Calculated properties

HSE predicts that O-deficient site (V_O) with 2 H added, close to the monoclinic HfO<sub>2</sub>(001)/a-SiO<sub>2</sub> interface (interface 1, 0.2 Å deep in the monoclinic HfO<sub>2</sub>) (remark: one site in one model; not checked against measurements) has a binding energy of 2 H relative to free atoms (positive = bound), in charge state 0 before and after of 5.39 eV, a binding energy of 2 H relative to free atoms (positive = bound), in charge state -1 before and after of 5.45 eV, a binding energy of 2 H relative to free atoms (positive = bound), in charge state -2 before and after of 6.14 eV and a binding energy (positive if bound) relative to 2 free H atoms (Fermi level at the CBM of monoclinic HfO2) of 6.14 eV.